At the SevenNet-0 (machine-learned potential) level, Co5RuCu (I4mm) shows a C44 of 55.55 GPa, a polycrystalline Poisson's ratio ν (Hill average) of 0.365, a polycrystalline longitudinal sound velocity of 4.895 km/s, a transverse acoustic velocity vT in polycrystalline form of 2.255 km/s and a θD from the mean sound velocity of 334.0 K.
At the r2SCAN+D3(BJ) level, C28H20N2O2S2 (P2_1/c) (at 1 GPa) shows a theoretical lowest direct band-gap energy E_dir of 1.410 eV.
At the TPSS level, FeIr2Zn (P4/mmm) (+3% biaxial strain in the (001) plane) shows a net magnetic moment μ of 0.00 Bohr magnetons per atom.
At the MACE-MPA-0 (machine-learned potential) level, MnFeZn4 (Immm) shows a ΔEf of 0.04 eV per atom.
At the GGA-PBEsol level, Nb6NiAu (Pm-3) (remark: without LO-TO splitting) shows a highest-frequency Γ mode without LO–TO splitting of 257 1/cm.
According to GAM, CoNiAl2 (Fm-3m) has a C44 of 146.4 GPa, a largest on-site spin moment of 0.736 μ_B, a polycrystalline Poisson's ratio ν (Hill average) of 0.234, a polycrystalline longitudinal sound velocity of 6.843 km/s, a transverse acoustic velocity vT in polycrystalline form of 4.032 km/s and a θD from the mean sound velocity of 583.0 K.
At the PBEsol+U level, BaCaMnO4 (I4mm) (+1.5% uniaxial strain along [001]) shows a theoretical VBM–CBM gap of 0.64 eV.
According to GGA-PBEsol, MoAu4 (C2/m) has an a-axis lattice constant of 9.014 Å, a unit cell dimension b of 4.088 Å, a unit-cell edge length c of 6.360 Å, a theoretical density of 17.62 g cm⁻³, a nearest-neighbor distance averaged over all atoms of 2.821 Å and a ∠(a, c) of the conventional cell of 134.7 degrees.
At the HSE level, wurtzite MgO (P6_3mc) shows a theoretical lowest direct band-gap energy E_dir of 4.997 eV. In experiments on MgO (magnesia, Fm-3m), the band gap is 7.8 eV.
According to HSE, UCo4Pb (F-43m) has a cell volume per atom of 13.7 Å³/atom.
According to AM05, MgZn3STe3 (Amm2) has a CBM effective mass of 0.10 mₑ.
At the HSE06+D3 level, C10H7I2NO3S (P-1) shows a theoretical density of 2.413 g cm⁻³, a nearest-neighbor distance averaged over all atoms of 1.286 Å, an a-axis lattice constant of 4.815 Å, a unit cell dimension b of 7.974 Å, a unit-cell edge length c of 17.47 Å and a mean radius of the first coordination shell around the iodine site of 2.049 Å.
According to PET-OMat-S+D3(BJ) (machine-learned potential), MgHgZnSe3 (P6_3mc) (at 6 GPa) has a cell volume per atom of 23.6 Å³/atom.
According to HSE, MgZnAsH (R-3m) has a theoretical VBM–CBM gap of 1.48 eV.
According to r²SCAN, Mg3In2Pb3 (Immm) has a density of states N(E) averaged over approximately EF ± 0.2 eV of 0.406 states/eV per atom.
At the r2SCAN+rVV10 level, CrFCl2 (Immm) (+2% biaxial strain in the (001) plane) shows a cell volume per atom of 19.0 Å³/atom.
At the MACE-MPA-0 (machine-learned potential) level, RhCo3Al4 (P4/mmm) (+0.75% uniaxial strain along [001]) shows a strain energy per atom of 0.436 meV per atom and a uniaxial stress σ (positive in tension) of 1.525 GPa.
At the HSE level, CsAlS2 (C2/c) (-1.5% uniaxial strain along [010]) shows a theoretical VBM–CBM gap of 4.54 eV.
At the TPSS level, C2BiO3 (C2/m) (remark: doubtful: it includes the strain energy of another functional's geometry) shows a ΔEf of -0.87 eV per atom.
According to evGW@r2SCAN, CTe2 (P42/mnm) has a theoretical VBM–CBM gap of 2.21 eV.
At the PET-OMat-S (machine-learned potential) level, Zr3Ti3CN2 (P31m) shows a ΔEf of -1.03 eV per atom.
According to GGA-PBEsol, HfZrTi2V2Ru2 (P-4m2) (remark: not the ground state) has a lowest Γ-point phonon frequency excluding acoustic modes (imaginary reported as negative) of 100.8 1/cm.
According to GGA-PBEsol, Al7As4Sb3 (R3) (+1.6% uniaxial strain along [0001]) has a cell volume per atom of 25.7 Å³/atom.
According to vdW-DF-C09, HfPtSe3Te (Cm) (at 1.5 GPa) has a theoretical VBM–CBM gap of 0.00 eV.